Computed values

Co₂CuAl₄ intermetallic (I4/mmm), (110) slab, 9.8-Å-thick slab by r²SCAN => net spin moment 0.39 μB/atom